* clean (001) face of TiSi2 in the C54 structure, Cl atom (in Cl3Si; bonded to Si, and to Ti of the surface; one of 2 alike) of reacted SiCl4 (split into Cl3Si (on Si and Ti) and Cl (on Ti)), coverage 0.64 per nm²: RPBE ΔSCF on r²SCAN+rVV10 geometries (remark: not checked against measurements; the thin slab distorts; the surface is metastable, as it has a lower form; other products may be lower) Cl 2p3/2 core-level shift (CLS) from Cl bound to Si in gas-phase SiCl4 after conversion to the vacuum scale by adding the adsorbate-free surface's work function -2.86 eV
* ZrCl4 on amorphous SiO2 with 4.1 Si-CH3 groups/nm², coverage 0.69 per nm², reacted: split into ZrCl3 (on O) and Cl (on Si), 1 Zr-Cl bond opened: ωB97M-V//r²SCAN+rVV10 (remark: not checked against measurements; one small patch, and a learned potential made the glass; other products may be lower) energy change on reactive adsorption of the gas-phase molecule (negative if exothermic) -1.42 eV